With PBE, we obtain for Sb incorporated on the Mo sublattice in trigonal MoNbS2Se2 in P3m1 (substitution level 1/4) a density of states within about 0.4 eV of the Fermi energy of 0.486 states/eV per atom.

With PET-OMAD-S (machine-learned potential), we obtain for the D022 zirconium trialuminide(100) surface (5.9 Å thin film) a surface energy σ of 1.79 J/m2.